Calculated properties

the product complex of the gas-phase protolysis Si(NH2)(OCH3)3 + NH3 → Si(NH2)2(OCH3)2 + CH3OH, singlet
functional: ωB97X-D3(BJ)
Si-O bond length (bond that breaks during the reaction): 3.41 Å
Mayer bond order of the reaction's scissile Si–O bond: 0.04
H-N bond length (bond that breaks during the reaction): 2.05 Å
Mayer bond order of the reaction's scissile H–N bond: 0.06
Si-N bond distance (bond that forms during the reaction): 1.72 Å
bond order (Mayer) of the Si–N bond formed on going from reactants to products: 1.16

(0001) face of α-quartz SiO2 bearing 9.7 geminal Si–OH per nm², after 2.8 HCl per nm² were added, one impact of a neutral 25 eV Ar atom, incident along the surface normal, aim point 0.1 Å from the topmost Si, trajectory 1.83 Å from one H (1.2 Å above the top) and 1.46 Å from another H (0.7 Å above the top), T = 0 K
functional: RPBE on r²SCAN geometries
remark: not checked against measurements; a longer run might end differently; one trajectory, not a mean
lasting change in total energy on going from the undisturbed target and free incident particle to the relaxed target plus any departed particles at rest: 3.67 eV

3C-SiC (space group F-43m), W on Si's site, 3C polytype, charge +1, spin 1/2, about D2d symmetry, nucleus: C with 4 Si at 1.88 to 1.89 Å, 3.63 Å from the atom with the most spin, mean of 4 alike
functional: DFT-HSE06
¹³C Fermi contact term a: -0.79 MHz
dipolar ¹³C hyperfine coupling constant T (A∥ = a_iso + 2T): 0.26 MHz
local spin population from Voronoi analysis: 0.000 electrons

wurtzite GaN (space group P63mc), Li on Ga's site next to Si on Ga's site, charge 0, spin 1/2, about Cs symmetry, nucleus: Ga with 4 N at 1.95 Å, 4.37 Å from the atom with the most spin, mean of 2 alike
functional: DD-PBE0 on HSE06 geometries
⁶⁹Ga quadrupole coupling constant: 2.03 MHz
local spin population from Voronoi analysis: 0.001 electrons